First-principles data

Q: What does DFT-r2SCAN give for intermetallic YAu in Cmcm, no. 63?
A: The absorption of a small sphere in water (400 to 700 nm) is 32 μm²/μm³ and the absorption of a small sphere in water (700 to 1350 nm) is 5.1 μm²/μm³.

Task: estimate the r²SCAN+rVV10 shifted to the HSE06 gap result for K3Sr2UTe6 (potassium strontium uranium telluride) in C2/m, no. 12.
Answer: calculated onset above band gap 0.06 eV, onset of direct absorption at 10 per μm 1.72 eV, direct absorption at 589 nm 7.9 per μm and efficiency of an ideal solar cell 0.5 μm thick by direct absorption 29.9 %

Q: What does r²SCAN+U give for barium manganese fluoride (BaMnF4) in I41/amd, no. 141?
A: The electron effective mass is 0.66 m_e.

Task: estimate the r²SCAN+rVV10 result for Rb2InP (rubidium indium phosphide) in Amm2, no. 38.
Answer: electron effective mass 0.89 m_e

Q: What does DFT-r2SCAN give for Ru-99 Moessbauer spectrometry of Hf2Ru5B4 (hafnium ruthenium boride) in Pbam, no. 55?
A: The mean isomer shift against Ru metal is -0.25 mm/s.

Q: What does r²SCAN+U give for BaCo2(PO4)2·H2O in C2?
A: The largest spin moment within a sphere is 2.60 μB and the best other order less best altermagnet is -0.5 meV per magnetic atom.

Q: What does r²SCAN+U give for Cu3Fe4CmO12 in Im-3, no. 204?
A: The sizes of spin moments (with spin-orbit coupling, Fe) is 3.91 μB and the sizes of spin moments (with spin-orbit coupling, Cm) is 6.40 μB.

Task: estimate the r²SCAN+rVV10 result for Fr2KLaCl6 (francium potassium lanthanum chloride) in Fm-3m, no. 225.
Answer: electrons per atom (filled shells, K 3p) 6.0, band centre from the valence band top (filled shells, K 3p) -10.41 eV, electrons per atom (filled shells, La 5d) 1.6, electrons per atom (filled shells, La 4f) 0.2, band centre from the valence band top (filled shells, La 4f) -0.42 eV and electrons per atom (filled shells, Cl 3p) 5.6

Q: What does r²SCAN+rVV10 shifted to the HSE06 gap give for CsRb2Ge2Br7 in C2/m, no. 12?
A: The calculated onset above band gap is 0.01 eV, the onset of direct absorption at 10 per μm is 2.35 eV, the direct absorption at 589 nm is 6.0 per μm and the efficiency of an ideal solar cell 0.5 μm thick by direct absorption is 30.0 %.

Task: estimate the DFT-r2SCAN result for CaCoAgGe (calcium cobalt silver germanide) in P4/nmm, no. 129.
Answer: states at the Fermi level 0.49 per eV per atom

Q: What does DFT-r2SCAN give for Sc2AuSi2 (scandium gold silicide) in C2/m, no. 12?
A: The states at the Fermi level per eV per atom of its element (Sc 3d) is 0.91, the states at the Fermi level per eV per atom of its element (Au 5d) is 0.096 and the states at the Fermi level per eV per atom of its element (Si 3p) is 0.19.

Q: What does r²SCAN+rVV10 give for RbAsBr4 in Cmcm, no. 63?
A: The hole density of states mass is 1.9 m_e, the effective density of valence states at 300 K is 6.6e+19 per cm³ and the distance to the next valence band is 0.18 eV.

Task: estimate the DFT-r2SCAN result for ivsite (Na3(HSO4)(SO4)).
Answer: hole mass (along b) 11 m_e and hole mass (at 5° from c) 30 m_e

Q: What does r²SCAN+rVV10 give for Y4AsTe2Se in P2/m, no. 10?
A: The volume is 26.5 Å³/atom.

Q: What does DFT-r2SCAN give for SrPt2CuSi2 (strontium platinum copper silicide) in P-3m1, no. 164?
A: The states at Fermi level with spin-orbit coupling is 0.32 per eV per atom.

Q: What does DFT-r2SCAN give for Sc20O19 (scandium oxide) in I4/m, no. 87?
A: The nearest neighbours (Sc–O) is 2.18 Å.

Task: estimate the DFT-r2SCAN result for intermetallic Ca2NpIr3 in R-3m, no. 166.
Answer: states at Fermi level with spin-orbit coupling 0.74 per eV per atom

Q: What does DFT-r2SCAN give for intermetallic Hf6TaIn5 in Cmmm, no. 65?
A: The states at Fermi level with spin-orbit coupling is 0.60 per eV per atom.

Task: estimate the DFT-r2SCAN result for MgScHfS4 in Imma.
Answer: states at Fermi level with spin-orbit coupling 0.37 per eV per atom and cohesive energy with spin-orbit coupling 5.22 eV/atom

Q: What does DFT-r2SCAN give for intermetallic Sr2MgPt2Sn3 in Cm, no. 8?
A: The elastic constant (C44) is 57.8 GPa, the elastic constant (C55) is 31.4 GPa, the elastic constant (C66) is 30.7 GPa, the elastic constant (C15) is -2.6 GPa, the elastic constant (C25) is 5.1 GPa and the elastic constant (C35) is -0.8 GPa.

Task: estimate the DFT-r2SCAN result for intermetallic Sr4Rh3Zn in Pmm2, no. 25.
Answer: volume 27.9 Å³/atom

Task: estimate the DFT-r2SCAN result for Ni5GeP in P4/mmm, no. 123.
Answer: states at the Fermi level per eV per atom of its element (Ni 3d) 0.61, states at the Fermi level per eV per atom of its element (Ge 4s) 0.024, states at the Fermi level per eV per atom of its element (Ge 4p) 0.46 and states at the Fermi level per eV per atom of its element (P 3p) 0.28

Q: What does DFT-r2SCAN give for intermetallic La3Pt4Zn4 in Immm, no. 71?
A: The nearest neighbours (Pt–Zn) is 2.60 Å and the nearest neighbours (La–Pt) is 3.04 Å.

Task: estimate the r²SCAN+rVV10 shifted to the HSE06 gap result for TlTaOCl4 in C2.
Answer: onset of direct absorption at 1 per μm 3.54 eV, calculated onset above band gap 0.50 eV, onset of direct absorption at 10 per μm 3.74 eV, direct absorption at 589 nm 0.00 per μm and efficiency of an ideal solar cell 0.5 μm thick by direct absorption 0.9 %